First-principles data

Formula & Symmetry & System & Method & Remark & Result \\
\hline
a-InZnO (In:Zn = 1:5) & - & O atom (bonded to 4 Zn at 1.97 to 2.05 Å), undefected host, quenched structure no. 5 & HSE06 on r2SCAN geometries & such values missed their lab check; a learned potential made the glass & quadrupole coupling C_Q of ¹⁷O 4.54 MHz \\
monoclinic zirconium oxide & P2$_{1}$/c & tantalum–carbon defect pair (Ta$_\text{Zr}$–C$_\text{O}$), charge -1, on the O site with 4 Zr at 2.15 to 2.27 Å, atom: O with 2 Zr at 2.03 to 2.05 Å and 1 Ta at 2.24 Å, 2.2 Å from the defect & r2SCAN ΔSCF & such values missed their lab check & core-level O 1s binding-energy shift (relative to the same site in the perfect crystal) -0.27 eV; core-level O 1s binding-energy shift (relative to the mean over O's sites in the perfect crystal) -0.49 eV; initial-state part of the O 1s shift (relative to the same site in the perfect crystal) -0.19 eV; final-state (screening) part of the O 1s shift (relative to the same site in the perfect crystal) -0.08 eV \\
tetragonal (P42/nmc) ZrO2 with Al on 6.25% of the cation sites and compensating vacancies on 1.56% of the O sites, with the dopants filling adjacent cation planes in turn, normal to the polar phase's c axis & - & stress-free, Zr30Al2O63 cell & r2SCAN+rVV10 & - & mean Bader charge of Al 2.59 e; mean Bader charge of Zr 2.69 e; mean Bader charge of O -1.36 e \\
surface reaction SiHCl$_{3}$(ads) → SiCl$_{3}$(ads) + H(ads) on ScSi(010) with mixed Sc/Si termination (c < a < b) & - & - & harmonic transition-state theory on rev-vdW-DF2 & this method missed its lab check on barriers; the path may rise further; it probably has a faster way to split; only an estimate, as no saddle converged; a reactant or product has no intact minimum; further bonds break past the saddle & log10 of the backward rate constant in s⁻¹ (300 °C, per site at unit coverages) 13.1 \\
the gas-phase dissociative ionization e⁻ + Cr(C6H6)(CO)2 → Cr(C6H6)(CO) + CO⁺ + 2 e⁻ & - & - & B2GP-PLYP-D3(BJ)//ωB97X-D3(BJ) & not checked against measurements; a ground state's spin is unsure; spin-contaminated & thermochemical threshold energy at 0 K 15.59 eV \\
4H-SiC & P63mc & C on Si's site next to Mg on Si's site, 4H polytype, charge -2, on the Si site with 4 C at 1.88 to 1.89 Å & r2SCAN & such values missed their lab check & initial-state C 1s binding-energy shift from the perfect crystal (one atom 3.1 Å from the defect's centre) -0.03 eV; initial-state Si 2p binding-energy shift from the perfect crystal (one atom 3.4 Å from the defect's centre, the lower in value of 2 sorts there) -0.99 eV; initial-state Si 2p binding-energy shift from the perfect crystal (one atom 3.4 Å from the defect's centre, the higher in value of 2 sorts there) -0.64 eV; initial-state C 1s binding-energy shift from the perfect crystal (one atom 3.5 Å from the defect's centre) -1.95 eV; initial-state Si 2p binding-energy shift from the perfect crystal (mean over 2 atoms 4.0 Å from the defect's centre) -0.56 eV; initial-state Si 2p binding-energy shift from the perfect crystal (mean over 2 atoms 4.1 Å from the defect's centre) -0.95 eV \\
Si-Si scission by F⁻(aq) (Si model cluster: SiH$_{2}$(SiH$_{3}$)-SiH$_{3}$) & - & no additional explicit H2O molecules, 1 mol/L etchant, associative route & r2SCAN-D4/SMD//B3LYP-D4 & this method missed its lab check; the change with temperature is unreliable; rough, as its top isn't a saddle; with so few waters the barrier may be far off & log10 of the Eyring rate per bond in s⁻¹ (80 °C, 1 mol/L of etchant) 4.0 \\
interstitial Zn in amorphous Zr$_{2}$Al$_{2}$O$_{7}$ & - & total charge +1, E$_{F}$ halfway between the band edges, sample mean over cells with the metal at each cell's lowest-energy site & DD-PBE0 on r2SCAN geometries & not checked against measurements; a learned potential made the glass; charge or spin leaves the guest in some cells & solution energy (against a free Zn atom) -0.09 eV \\
amorphous In-Ga-Zn-O (In:Ga:Zn = 1:1:2) & - & O atom (neighbours Ga at 1.93 Å (which has 4 O), Zn at 1.97 Å (3 O), Zn at 1.99 Å (4 O), Zn at 2.05 Å (4 O); 2.57 Å from the defect) at an O vacancy holding one H (charge +1; as H on metal; the missing O was bonded to 2 In and 2 Zn; nearest metals Zn at 1.7 Å, In at 2.2 Å, In at 2.5 Å, Zn at 2.7 Å and Ga at 3.2 Å) & r2SCAN & not checked against measurements; a learned potential made the glass; without the cell's charged background, about 0.2 eV higher per unit of positive charge; with the core hole its sign may differ & initial-state O 1s binding-energy shift (relative to its element's mean in the defect-free film) 0.92 eV; initial-state O 1s binding-energy shift (relative to the same atom without the defect) 0.47 eV \\
breaking of the silicon-silicon bond in SiF$_{3}$-Si(OH)$_{3}$ (a molecular model of silicon) by the HF$_{2}$⁻ ion in water & - & 3 additional explicit water molecules, 1 M etchant, associative mechanism & LC-ωPBE-D3(BJ)/SMD//B3LYP-D4 & this method missed its lab check & Gibbs energy of the reactant complex relative to the separated reactants (25 °C) 4.8 kJ/mol; Gibbs energy of the first intermediate relative to the separated reactants (adduct, 25 °C) -17.5 kJ/mol; Gibbs energy of the second transition state relative to the separated reactants (Si-F forms and H transfer, 25 °C) 3.5 kJ/mol; Gibbs energy of the second intermediate relative to the separated reactants (adduct, 25 °C) -5.9 kJ/mol; Gibbs energy of the third transition state relative to the separated reactants (Si-Si breaks, 25 °C) 63.6 kJ/mol; Gibbs energy of the third intermediate relative to the separated reactants (with the bond broken and a new group on the center, 25 °C) 55.6 kJ/mol \\
H loss from AlH(CH$_{3}$)$_{2}$* to give Al(CH$_{3}$)$_{2}$* and H* on the Al-terminated (001) facet of θ-CuAl$_{2}$ already covered by 6.8 I adatoms per nm² & - & in-plane cell area 1.46 nm² & rev-vdW-DF2 & this method puts whole depositions too far uphill; the surface itself rearranges; an adsorbed state may be short-lived & reaction energy (each species adsorbed separately) -0.31 eV \\
gas-phase dissociation ScCp2(SH) → ScCp(SH) + Cp & - & - & r2SCAN-D4//ωB97X-D3(BJ) & not checked against measurements & bond dissociation energy at 0 K 4.25 eV \\